First-principles data

## Rh₂SnAs (010) surface (space group P2₁/c)
DFT-r2SCAN results
surface energy: 1.25 J m-2

## barium hexaboride (211) surface (space group Pm3̄m)
DFT-r2SCAN results
surface energy: 2.22 J m-2

## Al17O21N3 (space group P1), (011) surface
DFT-r2SCAN results
surface energy: 1.75 J m-2

## dimorphite (tetraarsenic trisulfide), (001) surface
r2SCAN+rVV10 results
surface energy: 0.19 J m-2

## Tl₉SbTe₆ (121) surface (space group I4)
r2SCAN+rVV10 results
remark: perhaps lowered by a distortion
surface energy: 0.37 J m-2

## NbSn (210) surface (space group P2₁3)
DFT-r2SCAN results
remark: perhaps lowered by a distortion
surface energy: 1.48 J m-2

## Zr₂Zn₂Al (061) surface (space group Cmmm)
DFT-r2SCAN results
surface energy: 1.83 J m-2

## LiPdPt6 (space group Fm-3m), (111) surface
DFT-r2SCAN results
surface energy: 1.64 J m-2

## Sr₁₅Co₈SnNb₈O₄₈ (010) surface (space group C2), nonmagnetic calculation
r2SCAN+U results
remark: may be polar
surface energy: 1.38 J m-2

## In₂HfF₆ (101̄2) surface (space group P3̄m1)
DFT-r2SCAN results
surface energy: 0.15 J m-2

## Cu2HfGa (space group P63/mmc), (0001) surface
DFT-r2SCAN results
surface energy: 2.04 J m-2

## Ag₇In₆ (101̄1) surface (space group R3̄m)
DFT-r2SCAN results
surface energy: 0.53 J m-2

## Zr₃Co (101̄3) surface (space group P3̄m1)
DFT-r2SCAN results
surface energy: 1.34 J m-2

## Dy2Cu3Ga (space group Cm), (31-2) surface
DFT-r2SCAN results
surface energy: 1.30 J m-2

## Zr3As (space group P42/n), (130) surface
DFT-r2SCAN results
surface energy: 1.82 J m-2

## Be₈PbSn₇As₁₂P₄ (100) surface (space group P1)
DFT-r2SCAN results
remark: may be polar
surface energy: 0.87 J m-2

## InIrO₄ (100) surface (space group P2/c)
DFT-r2SCAN results
surface energy: 1.18 J m-2

## spinel cobalt orthogermanate (100) surface
DFT-r2SCAN results
surface energy: 1.14 J m-2

## Ge₂Te₂S (152) surface (space group Cmc2₁)
r2SCAN+rVV10 results
surface energy: 0.36 J m-2

## Sb3Te2 (space group R-3m), (0001) surface
DFT-r2SCAN results
surface energy: 0.13 J m-2

## CdIn₂GeN₄ (103) surface (space group I4̄2m)
DFT-r2SCAN results
surface energy: 1.56 J m-2

## Sc₈As₄Se₃ (001) surface (space group C2/m)
DFT-r2SCAN results
surface energy: 0.65 J m-2

## TaWSi₄ (111) surface (space group P4/mmm)
DFT-r2SCAN results
surface energy: 2.56 J m-2

## Ag₂SnTeS₂ (011) surface (space group Imm2)
r2SCAN+rVV10 results
surface energy: 0.34 J m-2

## CaGa₄O₇ (111) surface (space group C2/c)
DFT-r2SCAN results
surface energy: 1.09 J m-2

## CoAlSi (010) surface (space group P2₁/m), nonmagnetic calculation
DFT-r2SCAN results
surface energy: 1.70 J m-2

## Cs₁₂Hg₁₂GaSb₁₁Se₃₆ (010) surface (space group Cm)
DFT-r2SCAN results
surface energy: 0.19 J m-2

## Hf₂Nb₂C₃ (101) surface (space group C2/m)
DFT-r2SCAN results
surface energy: 2.21 J m-2

## aluminate sodalite Sr₄Al₆O₁₂Se (211) surface
DFT-r2SCAN results
surface energy: 1.34 J m-2

## Lu7Y8CoO16(O2)8 (space group Cm), (1-11) surface
DFT-r2SCAN results
surface energy: 1.08 J m-2

## Cd₇Al₈SnSb₈Te₈ (110) surface (space group P1)
DFT-r2SCAN results
surface energy: 0.44 J m-2

## CaCu₄As₃ (102) surface (space group P4/mmm)
DFT-r2SCAN results
surface energy: 0.44 J m-2